Calculated properties

Cr5In3Si2 (P-1) | DFT (r2SCAN) | largest site-resolved magnetic moment: 3.15 Bohr magnetons | volume magnetization μ0M: 0.00 T | absolute DOS spin polarization at EF: 0.00 %
MoLa₃As₅ (P4bm, No. 100) | r2SCAN+rVV10 | density: 6.54 g/cm^3 | energy relative to the most stable decomposition products: 97 meV/atom | cohesive energy Ec: 5.00 eV per atom | N(EF): 0.27 per eV per atom
zinc tin arsenide (R3m, No. 160) | r2SCAN+rVV10 | shear modulus G: 33 GPa | modulus of elasticity in tension: 83 GPa; vs measured: ZnSnAs2 (I-42d): Young's modulus = 97.7 GPa
Ga₂CoSe₃ (Pm, No. 6) | r2SCAN+rVV10 | cell volume per atom: 22.4 Å^3/atom